Calculated properties

| Crystal | Symmetry | Case | Method | Result |
|---|---|---|---|---|
| CsI2 | C2/m | +6.75% shear strain between [010] and [100] | DFT-r2SCAN | lowest zone-centre optic mode frequency (negative when imaginary) 13.41 cm^-1; ⟨ε_∞⟩ 4.059; isotropically averaged refractive index n(λ → ∞) 2.015 |
| Zr2N | I41/amd | - | DFT-HSE06 | lowest zone-centre optic mode frequency (negative when imaginary) 165.1 cm^-1 |
| MgNbCuNi | F-43m | - | DFT (LDA) | lowest zone-centre optic mode frequency (negative when imaginary) 131.8 cm^-1 |
| Ta3Ti3C2N4 | P3m1 | - | MACE-MPA-0 (machine-learned potential) | lowest zone-centre optic mode frequency (negative when imaginary) 31.32 cm^-1 |
| InYO3 | Pnma | P = 6 GPa | DFT-r2SCAN | lowest zone-centre optic mode frequency (negative when imaginary) 29.25 cm^-1; ⟨ε_∞⟩ 4.194; isotropically averaged refractive index n(λ → ∞) 2.048 |
| TiSi3O8 | C2/m | - | DFT-r2SCAN | lowest zone-centre optic mode frequency (negative when imaginary) 144.0 cm^-1 |
| Pt2KCs3H4 | P-4m2 | at the lattice parameters of KRb3Pt2H4 | DFT-PBEsol | lowest zone-centre optic mode frequency (negative when imaginary) 14.40 cm^-1; ⟨ε_∞⟩ 3.893; isotropically averaged refractive index n(λ → ∞) 1.973; linear birefringence (e-ray index minus o-ray index) 0.001 |
| Ga2B2As2PSb | P2 | - | DFT (LDA) | lowest zone-centre optic mode frequency (negative when imaginary) 93.26 cm^-1 |
| Y3AsS2 | P-3m1 | - | PET-OMat-S (machine-learned potential) | lowest zone-centre optic mode frequency (negative when imaginary) 105.1 cm^-1 |
| Ta6C5 | C2/m | -2% biaxial strain in the (001) plane | DFT-r2SCAN | lowest zone-centre optic mode frequency (negative when imaginary) 121.8 cm^-1 |
| BiY6O12 | R-3 | -4.5% (11-20) biaxial strain | DFT-r2SCAN | lowest zone-centre optic mode frequency (negative when imaginary) 112.6 cm^-1 |
| Ge3Si6C | Cm | +3% axial strain in the [001] direction | MACE-MPA-0 (machine-learned potential) | lowest zone-centre optic mode frequency (negative when imaginary) 97.60 cm^-1 |